First-principles data

compound, system, functional, result
argutite (germanium(IV) oxide), "Al at the Ge position complexed with Si at the Ge position (AlGe–SiGe), charge 0, spin 1/2, about Cs symmetry, nucleus: Ge with 6 O at 1.83 to 2.02 Å, 2.02 Å from the atom with the most spin", PBEsol on HSE06 geometries, germanium-73 quadrupole coupling constant (QCC) 19.5 MHz; Voronoi spin population of the atom -0.005 electrons
monoclinic gallium sesquioxide, "Al at the Ga position complexed with Zn at the Ga position (AlGa–ZnGa), charge +1, spin 1, on the Ga site with 4 O at a mean 1.84 Å and the Ga site with 6 O at a mean 2.00 Å, about C1 symmetry, nucleus: O with 2 Ga at 1.91 to 2.02 Å and 1 Zn at 2.00 Å, 3.13 Å from the atom with the most spin", r2SCAN on HSE06 geometries, electric quadrupole interaction constant eQV_zz/h of O-17 -7.29 MHz; Voronoi spin population of the atom 0.611 electrons